monoclinic BiSbSeTe2 [P2/m], 2D sheet, 2-layer-thick film / optB88-vdW / electron effective mass 0.09 m0
monoclinic NaLi2Sc3N3Cl3 [Cm] / revPBE (remark: doubtful) / electron effective mass 0.93 m0
monoclinic MgZnCd4O6 [Cm] / AM05+U / electron effective mass 0.11 m0
BaSrZrTiO6 [F-43m] / r²SCAN / electron effective mass 0.65 m0
monoclinic ordered BeCd0.5Zn0.5Te0.5Se1.5 [Cm] / GGA-PBEsol / electron effective mass 0.16 m0
Cs4Ag3AuO4 [Fmm2] / PBE+D3(BJ) / electron effective mass 0.46 m0
CsNaK2Cl4 [Amm2] / LDA / electron effective mass 0.45 m0
rhombohedral Zn2PI [R3m] / PBE+D3 / electron effective mass 0.16 m0